Computed values

ωB97X-D3(BJ) gives the transition state of the gas-phase ligand metathesis of NiCl2 with Si2H6 yielding NiHCl and SiH3SiH2Cl (on the triplet potential energy surface) a bond order (Mayer) of the additional Ni···H bonding interaction between the reactants of 0.25, a Hirshfeld charge of the first reactant fragment of -0.11 e and an integrated spin density on the atoms of reactant 1 of 1.80.